Calculated properties

[r2SCAN+rVV10] isolated Mo adatom on the clean p(2×2) buckled-dimer Si(100) surface (remark: it lies within the top layers, so is no ordinary adatom): minimum adatom–Si distance in the ground-state adsorption geometry = 2.28 Å, vertical distance above the outermost atom of the clean surface, at the minimum-energy site = -0.30 Å, Bader charge in the ground-state adsorption site = 0.05 e, unsigned Hirshfeld spin moment of the adatom in its ground-state adsorption site = 0.00 μ_B
[r2SCAN+rVV10] single Cu adatom on the Ta_0.75Si_0.25 top layer of Ta(110) (remark: the added element's arrangement is assumed): minimum adatom–Si distance in the ground-state adsorption geometry = 2.30 Å, vertical distance above the outermost atom of the clean surface, at the minimum-energy site = 1.42 Å, Bader charge in the ground-state adsorption site = -0.53 e, unsigned Hirshfeld spin moment of the adatom in its ground-state adsorption site = 0.00 μ_B
[r2SCAN+rVV10] a single Cl adatom on bare NiSi(010), in the setting Pnma, whose b is the shortest axis (remark: probably depends on the cell's size; the thin slab distorts; the surface is metastable, as it has a lower form): dTS(ad–Si), shortest, lowest-barrier hop = 2.30 Å, saddle-point height over the outermost atom of the clean surface, lowest-energy hopping path = 1.75 Å, q_Bader(TS), lowest-barrier hop = -0.69 e, Hirshfeld spin moment (absolute value) of the diffusing adatom at the top of the lowest hopping barrier = 0.00 μ_B
[r2SCAN+rVV10] a single Rh adatom on bare CoSi2(111), ending in a Si-Co-Si trilayer: minimum adatom–Si distance in the ground-state adsorption geometry = 2.34 Å, vertical distance above the outermost atom of the clean surface, at the minimum-energy site = 0.78 Å, Bader charge in the ground-state adsorption site = -0.78 e, unsigned Hirshfeld spin moment of the adatom in its ground-state adsorption site = 0.00 μ_B
[r2SCAN+rVV10] a single Co adatom on Cu(111) with Si in a quarter of its top layer (remark: the added element's arrangement is assumed): minimum adatom–Si distance in the ground-state adsorption geometry = 2.23 Å, vertical distance above the outermost atom of the clean surface, at the minimum-energy site = 1.68 Å, Bader charge in the ground-state adsorption site = 0.04 e, unsigned Hirshfeld spin moment of the adatom in its ground-state adsorption site = 1.99 μ_B